With scalar-relativistic r²SCAN, we obtain for a two-atom system of uncharged Rb and Cd in free space (lowest state identified, negative values mean the cadmium end is negative) a dipole moment (3.5 Å apart) of -1.31 D.

Calculations on the gas-phase reaction Ru(cymene) + Si(OH)4 → RuH(OSi(OH)3)(cymene) (second reactant: a molecular model of a silanol, in a model with no Si-H; surface modeled: silica; cymene: p-cymene) with PBE0-D3(BJ)//ωB97X-D3(BJ) (ωB97X-V for some structures) (remark: not checked against measurements; another of the model's groups binds in the highest saddle, which may lie too low) yield an activation enthalpy at 298 K (from separated reactants, triplet path) of 10.6 kJ/mol.

With scalar-relativistic r²SCAN, we obtain for a two-atom system of uncharged Rb and Ag in free space (energetically most favorable electronic state identified) a highest occupied orbital energy (2.2 Å apart) of -3.51 eV, a highest occupied orbital energy (2.4 Å apart) of -3.51 eV and a highest occupied orbital energy (2.6 Å apart) of -3.47 eV.

With PBEsol on r²SCAN geometries, we obtain for Cu interstitial in a-HfO2 (lowest-energy site per supercell, averaged over supercells) (remark: not checked against measurements; a learned potential made the glass; charge or spin leaves the guest in some cells) a transition level above valence band (+1/-1) of 3.05 eV.

Calculations on a substitutional Re impurity at the Si site in alpha-Si3N4 (substitutional on Wyckoff letter c (multiplicity 6), nitrogen coordination number 4, mean neighbour distance 1.74 Å) with HSE yield a highest stable charge of 2 e.

Calculations on an In atom (neighbours O at 2.09, 2.18, 2.20, 2.20 and 2.22 Å; nearest metal Zn at 3.05 Å; 4.85 Å from the defect) at an O vacancy (charge +1; the missing O was bonded to 2 In and 2 Zn; nearest metals Zn at 1.8 Å, Zn at 1.9 Å, In at 2.2 Å, In at 2.6 Å and Ga at 3.3 Å) in In-Ga-Zn oxide (amorphous, 2:1:2 metal atomic ratio) with r²SCAN (remark: a learned potential made the glass; it may ionize in a larger cell; this form is never the stable one in HSE06) yield a net s spin on the atom (in its PAW sphere) of 0.003 electrons, a net p spin on the atom (in its PAW sphere) of 0.000 electrons and a net d spin on the atom (in its PAW sphere) of 0.000 electrons.

With ωB97X-D3(BJ), we obtain for the transition state for the abstraction channel leading to Si(CH3)3 + SiH3Cl in the gas-phase reaction of SiCl(CH3)3 with SiH3 (doublet-state reaction) a Si-Cl distance (breaking bond) of 2.53 Å, a Si-Cl Mayer bond order (breaking bond) of 0.47, a Si-Cl distance (forming bond) of 2.42 Å and a Si-Cl Mayer bond order (forming bond) of 0.55.

Calculations on an O atom (bonded to 3 In; 3.53 Å from the defect) at interstitial H (charge +1; as a hydroxyl; nearest metals Ga at 2.4 Å, Zn at 2.6 Å, In at 2.7 Å, Ga at 2.8 Å and In at 2.9 Å) in In-Ga-Zn oxide (amorphous, 2:2:1 metal atomic ratio) with HSE06 on r²SCAN geometries (remark: such values missed their lab check; a learned potential made the glass) yield a quadrupole coupling C_Q of ¹⁷O of 4.69 MHz.

Calculations on the removal of one surface atom as H2O(g) on α-cristobalite SiO2(101) precovered with 4.9 F/nm², with a further 3.7 HF/nm² adsorbed (surface unit cell of 1.63 nm²) with r²SCAN+rVV10 (remark: not checked against measurements; a rebuilt layer, which a real surface needn't reach; an upper bound) yield a removal energy (at the easiest site found, with any ligands taken from the surface) of 0.29 eV.

With GGA-PBEsol, we obtain for randomly distributed C_N substitutional defects in N1 Ta1 in P-6m2, no. 187 (defect-to-lattice-site ratio 11.8:100, corresponding to 24% of the nitrogen positions) a density of 15.0 g/cm³ and a volume change from the perfect crystal with as many sites (uncertain by 0.5 points or more) of 1.3 %.

With transition-state theory on RPBE with r²SCAN+rVV10's prefactor, we obtain for a single Ru adatom on Ru(0001) under 3% of biaxial compression (remark: not checked against measurements; functionals disagree on its spin) a rate per path of hopping in the easiest direction (25 °C) of 620000 s⁻¹, a rate per path of hopping in the easiest direction (100 °C) of 1.3e+07 s⁻¹, a rate per path of hopping in the easiest direction (250 °C) of 4.2e+08 s⁻¹ and a rate per path of hopping in the easiest direction (400 °C) of 2.9e+09 s⁻¹.

Calculations on the solution-phase reaction CH3C(O)OOH + GeH2F(GeH3) → CH3COOH + GeH2F(OGeH3) (solvent: water) (1 molar in pure water, molecules treated as undissociated, explicit solvent omitted) with ωB97M-V/SMD//B3LYP-D4 (remark: checked against only a few measurements) yield a Gibbs energy of reaction at 25 °C of -370.2 kJ/mol and an electronic energy of reaction of -378.1 kJ/mol.